Calculated properties

hybrid DFT (HSE06) gives an isolated sheet of ordered TiS1.5Se0.5 a CBM depth below vacuum of 5.48 eV.
DFT (LDA) gives Ti2Sn2S7Se (P3m1) (+2.4% uniaxial strain along [1-100]) an energy difference ΔE with respect to the unstrained lattice of 4.446 meV atom⁻¹ and a σ_uniaxial (tensile > 0) of 2.908 GPa.
r2SCAN+D3(BJ) predicts that GaTe (R3m) (remark: doubtful: it includes the strain energy of another functional's geometry) has a formation enthalpy of -0.41 eV/atom. Measurements on GaTe (C2/m) find a formation enthalpy of -78.8 kJ/mol, or -0.40835 eV/atom (298 K, calorimetry).
DFT (PBE) predicts that Be3CoO4 (Amm2) (remark: not the ground state) has a density ρ of 3.651 g/cc, an average nearest-neighbor distance ⟨d_NN⟩ of 1.668 Å, a cell length a of 2.765 Å, a lattice constant b of 6.749 Å, a lattice constant c of 7.310 Å and a mean bond length between the Co site and its 4 nearest neighbours of 1.929 Å.
revPBE gives NbTaV2O8 (Pm) (+1.5% biaxial strain in the (001) plane) an electronic DOS in a window of about ±0.4 eV centered on the Fermi energy of 0.381 states/eV per atom, a spin polarization around the Fermi energy of 78.71 % and a highest spin magnetic moment among all atomic sites of 1.825 μ_B.
DFT (r2SCAN) predicts that Cr2MoCN2 (Amm2) (at 2 GPa) has a density of states at the Fermi energy of 0.560 states/eV per atom.
GW (G₀W₀@PBE) gives ordered Sn0.5Si0.5O2 (Cmmm) (at 4 GPa) a calculated minimum direct band gap of 4.006 eV.
DFT (PBEsol) predicts that ScNbO4 (Cmmm) (+2.4% biaxial strain in the (010) plane, other dimensions held) has an average electron effective mass of 0.84 m_e.